Simulation summary

At the r²SCAN+D4 level, Sr6Ca2N4Se [R3m, no. 160] (biaxially strained by +1.6% in the (0001) plane, cell otherwise fixed) shows an E_strained − E_unstrained of 4.001 meV per atom and a mean biaxial stress (tension positive) of 1.463 GPa.
According to DFT (PBEsol), 6H-silicon carbide [P63mc, no. 186] (under biaxial strain of +1% in the (10-10) plane) has an E_strained − E_unstrained of 3.472 meV per atom and a mean biaxial stress (tension positive) of 5.300 GPa.
At the DFT (PBEsol) level, Al4P3As [P-4m2, no. 115] (+1.6% uniaxial strain parallel to [100]) shows an E_strained − E_unstrained of 1.901 meV per atom and a uniaxial normal stress (compression negative) of 1.822 GPa.
According to PET-OMAD-S+D3(BJ) (machine-learned potential), Ga2Al2As3Sb [C2] (-2% biaxial strain in the (001) plane) has an E_strained − E_unstrained of 6.981 meV per atom and a mean biaxial stress (tension positive) of -2.400 GPa.
At the r2SCAN meta-GGA level, hafnium dioxide (HfO2) [P42/nmc, no. 137] (biaxially strained by -3.6% in the (001) plane, cell otherwise fixed) shows an E_strained − E_unstrained of 64.76 meV per atom and a mean biaxial stress (tension positive) of -27.86 GPa.
According to r2SCAN meta-GGA, Al5BN6 [P31m] (+2% uniaxial strain along [0001]) has an E_strained − E_unstrained of 4.397 meV per atom and a uniaxial normal stress (compression negative) of 7.709 GPa.
At the optB88-vdW level, TaTe4 [P4/mcc] (+0.8% uniaxial strain along [001]) shows an E_strained − E_unstrained of 0.599 meV per atom and a uniaxial normal stress (compression negative) of 0.769 GPa.
At the Stillinger-Weber (force field) level, Cd2Zn3S2Se3 [R3m, no. 160] (under biaxial strain of -1% in the (11-20) plane) shows an E_strained − E_unstrained of 1.913 meV per atom and a mean biaxial stress (tension positive) of -1.306 GPa.
According to PBE0, Sr4ZnCdBi4 intermetallic [Cm, no. 8] (under biaxial strain of +2.4% in the (001) plane) has an E_strained − E_unstrained of 7.321 meV per atom and a mean biaxial stress (tension positive) of 1.382 GPa.
At the SevenNet-l3i5 (machine-learned potential) level, fluorite-type purple gold (under biaxial strain of +2.4% in the (001) plane) shows an E_strained − E_unstrained of 5.313 meV per atom and a mean biaxial stress (tension positive) of 1.941 GPa.
At the r²SCAN+D3(BJ) level, Hf2ZrSSe5 [Cm] (-1% biaxial strain in the (001) plane) shows an E_strained − E_unstrained of 2.332 meV per atom and a mean biaxial stress (tension positive) of -1.527 GPa.
According to vdW-DF-cx, B1 lead(II) selenide (biaxially strained by +1% in the (110) plane, cell otherwise fixed) has an E_strained − E_unstrained of 2.233 meV per atom and a mean biaxial stress (tension positive) of 1.173 GPa.
At the DFT (PBEsol) level, Sn2AsS [R-3m, no. 166] (-2.4% uniaxial strain parallel to [11-20]) (remark: doubtful) shows an E_strained − E_unstrained of 1.667 meV per atom.
At the r2SCAN meta-GGA level, tungstic oxide (WO3) [P21/c, no. 14] (under +1.2% shear between [001] and [010]) shows an E_strained − E_unstrained of 0.321 meV per atom and a stress in shear of 0.648 GPa.
At the r²SCAN+D3(BJ) level, tungsten molybdenum selenide (WMo3Se8) [P-6m2, no. 187] (+0.75% uniaxial strain parallel to [11-20]) shows an E_strained − E_unstrained of 0.627 meV per atom and a uniaxial normal stress (compression negative) of 1.298 GPa.
According to r2SCAN meta-GGA, cassiterite (stannic oxide) (biaxially strained by +2% in the (100) plane, cell otherwise fixed) has an E_strained − E_unstrained of 13.40 meV per atom and a mean biaxial stress (tension positive) of 9.032 GPa.
According to DFT (PBEsol), 2H-zinc(II) sulfide (-4.5% uniaxial strain parallel to [1-100]) has an E_strained − E_unstrained of 12.07 meV per atom and a uniaxial normal stress (compression negative) of -4.085 GPa.
At the MACE-MPA-0 (machine-learned potential) level, Y2NiAg intermetallic [Amm2, no. 38] (under +6.75% shear between [001] and [100]) shows an E_strained − E_unstrained of 10.58 meV per atom and a stress in shear of 2.215 GPa.
According to MACE-MPA-0 (machine-learned potential), MnCo intermetallic [Pm-3m, no. 221] (under biaxial strain of +2.4% in the (110) plane) has an E_strained − E_unstrained of 15.02 meV per atom and a mean biaxial stress (tension positive) of 7.986 GPa.
According to DFT-LDA, Mg2Sn2P3As [C2, no. 5] (under biaxial strain of +2.25% in the (001) plane) has an E_strained − E_unstrained of 7.121 meV per atom and a mean biaxial stress (tension positive) of 1.984 GPa.
According to DFT (PBEsol), wurtzite beryllia [P63mc, no. 186] (-2.25% uniaxial strain parallel to [0001]) has an E_strained − E_unstrained of 5.100 meV per atom and a uniaxial normal stress (compression negative) of -10.17 GPa.
According to LAK, zirconium titanium platinum silicide (ZrTiPt2Si2) [P-4m2, no. 115] (under biaxial strain of -3% in the (001) plane) has an E_strained − E_unstrained of 24.14 meV per atom and a mean biaxial stress (tension positive) of -7.109 GPa.
According to r2SCAN meta-GGA, rock-salt tin(II) selenide [Fm-3m, no. 225] (+1.2% uniaxial strain parallel to [110]) has an E_strained − E_unstrained of 0.717 meV per atom and a uniaxial normal stress (compression negative) of 0.730 GPa.
According to DFT-LDA, PbAt2 [P63mc, no. 186] (+2.4% uniaxial strain parallel to [11-20]) has an E_strained − E_unstrained of 1.595 meV per atom and a uniaxial normal stress (compression negative) of 0.506 GPa.